Calculated properties

We ran r2SCAN+rVV10 on La<sub>4</sub>AsP<sub>2</sub>Te in P2/m, No. 10 and found that its absorptive part of the interband relative permittivity at 3 eV is 7.5 and its absorptive part of the interband relative permittivity at 5 eV is 7.6.

When YZrFe4Si4 in P4/mmm is calculated with DFT-r2SCAN, the absorptive part of the interband relative permittivity at 0.5 eV is 58, the absorptive part of the interband relative permittivity at 0.75 eV is 37, the absorptive part of the interband relative permittivity at 1 eV is 30, the absorptive part of the interband relative permittivity at 1.25 eV is 25, the absorptive part of the interband relative permittivity at 1.5 eV is 21 and the absorptive part of the interband relative permittivity at 2 eV is 16.

We ran DFT-r2SCAN on Rh<sub>5</sub>PtGa<sub>4</sub> in P4/mmm, No. 123 and found that its absorptive part of the interband relative permittivity at 3 eV is 13 and its absorptive part of the interband relative permittivity at 5 eV is 5.2.

When Al in Im-3m is calculated with DFT-r2SCAN, the absorptive part of the interband relative permittivity at 3 eV is 2.8 and the absorptive part of the interband relative permittivity at 5 eV is 0.55.